| Formula | Symmetry | System | Functional | Remark | Ionization potential (IP) [eV] |
|---|---|---|---|---|---|
| tetragonal O1 Po1 Sr2 | P4/nmm | (001) surface plane, film thickness 9.5 Å | HISS | - | 4.9 |
| Al5P2AsSb2 | Imm2 | (100) surface, 6.1 Å film | PBEsol+D3 | - | 5.0 |
| LaRuSbO6 | P312 | (11-20) surface, 5.3 Å film | N12 | - | 5.5 |
| tetragonal Ba4 Cl1 Sb1 Te2 | I4/mmm | (100) surface plane, film thickness 13.7 Å | LDA | - | 3.5 |
| monoclinic H1 Lu1 O1 Se1 | P2_1/m | (010) surface plane, film thickness 5.8 Å | r²SCAN | - | 5.0 |
| tetragonal Si1 Sn1 | P4_322 | (001) surface plane, 5.9 Å thick hydrogen-passivated film | vdW-DF-cx | - | 5.2 |
| RhTeCl | - | neutral Rh vacancy in a sheet, 36-atom cell | GGA-PBEsol | - | 5.3 |
| monoclinic Bi3 P1 S3 | P2_1/m | (010) surface plane, film thickness 8.1 Å | GGA-PBEsol | - | 5.0 |
| RbKAg2Te2 | P-3m1 | (11-20) surface, 11.8 Å film | HSE06 | - | 4.8 |
| hexagonal La2PdNiSb2 (lanthanum palladium nickel antimonide) | P-6m2 | (11-20) surface plane, film thickness 9.0 Å | GGA-PBEsol | - | 3.9 |
| ZrS2 | - | V substituting for Zr in a sheet, 11.1% V | HISS | doubtful | 7.3 |
| tetragonal O1 S1 Zn2 | I-42d | (110) surface plane, film thickness 7.0 Å | HSE06 | - | 6.7 |
| CaHgBr2 | R-3m | (11-20) surface, 18.7 Å film | MS-PBEl | doubtful: the cells may differ in a second way, such as a distortion that only some of them made, so their differences needn't come from the stated change | 4.2 |
| monoclinic silver ferrite | C2/c | (001) surface plane, film thickness 5.0 Å | HSE06 | - | 5.7 |
| rhombohedral ZnPbF6 (zinc lead fluoride) | R-3 | (10-10) surface plane, film thickness 7.6 Å | vdW-DF3-opt2 | - | 8.8 |
| rhombohedral Cd4 Hg1 S4 Se1 | R3m | (11-20) surface plane, film thickness 4.2 Å | r²SCAN+D3(BJ) | - | 6.0 |